Calculated properties

crystal & space group & system & theory & remark & result \\
\hline
cobalt iridium silicide (CoIr2Si6) & P-3m1, #164 & - & PBEsol & - & frequency of the lowest Γ-point optical mode (negative values denote imaginary frequencies) 56.84 cm-1; ab-plane electron-phonon resistivity at room temperature 19.00 μΩ-cm; c-axis ρe-ph at room temperature 39.10 μΩ-cm; total EPC strength λ 0.613; electronic MFP λe (T = 300 K) 5.932 nm \\
VMnIrNi & Pmmm & +2% uniaxial strain along [100] & r2SCAN & doubtful; without LO-TO splitting & highest-frequency Γ mode without LO–TO splitting 277 cm-1 \\
silver aluminum gallium oxide (Ag3AlGa2O6) & C2/m, #12 & +2% axial strain in the [001] direction & CHGNet 0.3.0 (machine-learned potential) & - & cell volume per atom 12.2 Å³/atom \\
potassium aluminum selenide (KAlSe2) & C2, #5 & - & PBEsol & - & cell volume per atom 33.5 Å³/atom \\